{"compound": "adsorbate-free Ge(100) with buckled Ge-Ge dimers in a p(2×2) arrangement", "system": "C atom (in C6H18HfN3; bonded to 3 H and N; C-N 1.45 Å; one of 2 alike) of the adsorbed product of the step Hf(NMe2)3* → Hf(NMe2)2* + NMe2* (earlier: Hf(NMe2)4 dissociates at its bond to NMe2), coverage 0.78 per nm²", "method": "r2SCAN on r2SCAN+rVV10 geometries", "remark": "the product may have lower forms", "ground-state q_Bader(C) [e]": 0.36, "Q_Bader of C (final state, incl. core-hole charge) [e]": -0.79, "increase in the adsorbate's Bader electron population with the core hole (an overestimate of the charge transfer)": 0.26, "full span of initial-state C 1s XPS shifts within the set of like atoms (highest − lowest) [eV]": 0.23}
{"compound": "interstitial hydrogen near the interface between amorphous ZrO2 and the underlying amorphous Al2O3", "system": "1.4 Å into the amorphous Al2O3 from interface 2, bonded to 1 O at charge +1, bonded to 1 Zr at charge -1", "method": "r2SCAN", "remark": "one site in one model; one charge is only metastable; includes a wider rearrangement of the stack; the H stays a proton, with its electrons on the stack's own atoms; its depth differs with its charge; the same calculation in HSE06 missed its lab check", "ε(+1/0) − E_VBM, a-ZrO2 [eV]": 4.09}
{"compound": "clean Ta(110)", "system": "ordered monolayer of the carboxylic acid C9H18O2 (R-COOH → RCOO* + ½ H2, R = octyl), 5.21 molecules per nm², 2 per cell", "method": "optB88-vdW on rev-vdW-DF2 geometries", "remark": "this kind of calculation missed its lab check; such changes were mostly too negative; noisy by about 0.05 eV; a carboxylate has bent over, and binds through its carbon too", "ΔΦ [eV]": -1.23}
{"compound": "homogeneous gas-phase protolytic reaction between BBr3 and CH3CH2OH producing BBr2OCH2CH3 and HBr", "method": "transition-state theory with Eckart tunneling on ωB97M-V//ωB97X-D3(BJ)", "remark": "this method missed its lab check on rates", "log10 of the fraction of collisions leading to reaction at 100 °C (high-pressure limit)": -5.7, "log10 of the fraction of collisions leading to reaction at 200 °C (high-pressure limit)": -5.7, "log10 of the fraction of collisions leading to reaction at 300 °C (high-pressure limit)": -5.6, "log10 of the fraction of collisions leading to reaction at 400 °C (high-pressure limit)": -5.6}